| crystal | symmetry | system | theory | remark | result |
|---|---|---|---|---|---|
| CaY2Cu | P4/mmm, No. 123 | - | r²SCAN | - | density of electronic states g(E) within roughly 0.4 eV on either side of the Fermi level 1.028 states/eV per atom |
| MoN | P6_3/mmc, No. 194 | - | BEEF-vdW | - | density of electronic states g(E) within roughly 0.4 eV on either side of the Fermi level 0.444 states/eV per atom |
| Mg5In | C2/m, No. 12 | - | HSE06 | doubtful | density of electronic states g(E) within roughly 0.4 eV on either side of the Fermi level 0.338 states/eV per atom |
| Ca2Zn2Bi3 | P-1 | Pb substituting for Bi (next to 1 Bi, 6 Ca and 1 Zn), 1 in 12 | r2SCAN+SOC | - | density of electronic states g(E) within roughly 0.4 eV on either side of the Fermi level 0.159 states/eV per atom |
| La2BiO2 | I4/mmm | S substituting for O, 1 in 10 | HSE06 | - | density of electronic states g(E) within roughly 0.4 eV on either side of the Fermi level 0.151 states/eV per atom |
| Pd3Al | I4/mcm, No. 140 | Pb-for-Al substitution (Pb_{Al}), substitution level 1/8 | TM | - | density of electronic states g(E) within roughly 0.4 eV on either side of the Fermi level 0.576 states/eV per atom |
| RuIrCo | I4mm, No. 107 | - | r2SCAN+rVV10 | - | density of electronic states g(E) within roughly 0.4 eV on either side of the Fermi level 1.069 states/eV per atom; spin polarization near E_F -14.52 %; maximum local spin moment 1.745 μ_B |
| Ba2PdZn3Ga4 | P-4m2, No. 115 | neutral Ba vacancy defect (v_{Ba}), 30 atoms per supercell | r²SCAN | - | density of electronic states g(E) within roughly 0.4 eV on either side of the Fermi level 0.421 states/eV per atom |
| RuPtAl2 | P4/mmm | - | optPBE-vdW | - | density of electronic states g(E) within roughly 0.4 eV on either side of the Fermi level 0.199 states/eV per atom |
| AuClF | C2/c | - | LDA | - | density of electronic states g(E) within roughly 0.4 eV on either side of the Fermi level 0.461 states/eV per atom |
| RuIrO4 | I4_1md, No. 109 | - | HSE06 | - | density of electronic states g(E) within roughly 0.4 eV on either side of the Fermi level 0.324 states/eV per atom |
| Sr8Sb5Te | I-4, No. 82 | neutral Sr vacancy defect (v_{Sr}) (site 1 of 2), 28 atoms per supercell | PBEsol | - | density of electronic states g(E) within roughly 0.4 eV on either side of the Fermi level 0.645 states/eV per atom |
| Ti3SnC | Pm-3m | - | PBEsol | - | density of electronic states g(E) within roughly 0.4 eV on either side of the Fermi level 1.123 states/eV per atom; Hill-averaged shear modulus G_H 43.04 GPa; isotropic Young's modulus in the Voigt–Reuss–Hill (VRH) scheme 118.6 GPa; elastic stiffness coefficient c11 218.0 GPa; elastic stiffness coefficient c12 134.2 GPa; elastic stiffness coefficient c44 43.81 GPa |
| Hf2MoPt | Fm-3m | Zr substituting for Hf, 6.25% Zr | revTPSS | - | density of electronic states g(E) within roughly 0.4 eV on either side of the Fermi level 0.419 states/eV per atom |
| Zr2Nb2CN | P4mm, No. 99 | vanadium-for-Nb substitution (next to 4 C and 1 N), substitution level 1/8 | vdW-DF3-opt2 | - | density of electronic states g(E) within roughly 0.4 eV on either side of the Fermi level 0.772 states/eV per atom |
| Ca3Pd4Bi2 | C2/m, No. 12 | - | HSE06 | - | density of electronic states g(E) within roughly 0.4 eV on either side of the Fermi level 0.246 states/eV per atom |
| VRh2Ga | P4/mmm | neutral Ga vacancy, 32-atom cell | HSE06 | - | density of electronic states g(E) within roughly 0.4 eV on either side of the Fermi level 0.599 states/eV per atom |
| RhPd2Cu9 | P4/mmm, No. 123 | neutral Cu vacancy defect (v_{Cu}) (site 3 of 4), 48 atoms per supercell | PBEsol | - | density of electronic states g(E) within roughly 0.4 eV on either side of the Fermi level 0.612 states/eV per atom |
| PdAgO3 | Cmmm | N substituting for O (3-fold site), 1 in 18 | r2SCAN+rVV10 | - | density of electronic states g(E) within roughly 0.4 eV on either side of the Fermi level 0.349 states/eV per atom |
| Pt3Sn4 | R-3m, No. 166 | Pb-for-Sn substitution (Pb_{Sn}) (7-fold site), dopant: Pb, 25% | SCAN | - | density of electronic states g(E) within roughly 0.4 eV on either side of the Fermi level 0.322 states/eV per atom |
| Mo3B2 | P4/mbm | La substituting for Mo (12-fold site), 1 in 18 | r²SCAN | - | density of electronic states g(E) within roughly 0.4 eV on either side of the Fermi level 0.551 states/eV per atom |
| TiNbCo4Al2 | P-4m2, No. 115 | Ag-for-Ti substitution (Ag_{Ti}), substitution level 1/4 | r²SCAN | - | density of electronic states g(E) within roughly 0.4 eV on either side of the Fermi level 0.724 states/eV per atom |
| PdCuAsO | P4/nmm, No. 129 | neutral Pd vacancy defect (v_{Pd}), 32 atoms per supercell | revTPSS | - | density of electronic states g(E) within roughly 0.4 eV on either side of the Fermi level 0.422 states/eV per atom |
| Sc2PtPd | P4/mmm, No. 123 | neutral Pd vacancy defect (v_{Pd}), 32 atoms per supercell | PBEsol | - | density of electronic states g(E) within roughly 0.4 eV on either side of the Fermi level 0.701 states/eV per atom |
| BaScAs | P4/nmm, No. 129 | - | optB88-vdW | - | density of electronic states g(E) within roughly 0.4 eV on either side of the Fermi level 1.025 states/eV per atom |
| Sn5Te7 | P-3m1, No. 164 | - | HSE06 | - | density of electronic states g(E) within roughly 0.4 eV on either side of the Fermi level 0.443 states/eV per atom |
| Sc3Ir2Co | P-3m1, No. 164 | - | WC | - | density of electronic states g(E) within roughly 0.4 eV on either side of the Fermi level 0.357 states/eV per atom; maximum local spin moment 0.497 μ_B |
| ordered Mg2.5Zn0.5In | C2/m, No. 12 | Sn-for-In substitution (Sn_{In}), substitution level 1/8 | HSE06 | - | density of electronic states g(E) within roughly 0.4 eV on either side of the Fermi level 0.331 states/eV per atom |
| SrAg6Zn6 | C2/m, No. 12 | - | r2SCAN+SOC | - | density of electronic states g(E) within roughly 0.4 eV on either side of the Fermi level 0.310 states/eV per atom |
| Cu2InMnSe4 | I-42m | Co substituting for Mn, 1 in 4 | r²SCAN | - | density of electronic states g(E) within roughly 0.4 eV on either side of the Fermi level 0.417 states/eV per atom; spin polarization near E_F 51.68 %; total spin magnetic moment of the cell 14.04 μ_B; maximum local spin moment 4.234 μ_B |
| Mg2Ga | R32, No. 155 | - | mTASK | doubtful | density of electronic states g(E) within roughly 0.4 eV on either side of the Fermi level 0.290 states/eV per atom |
| La2Ir4GaSi3 | C222, No. 21 | - | HISS | - | density of electronic states g(E) within roughly 0.4 eV on either side of the Fermi level 0.431 states/eV per atom |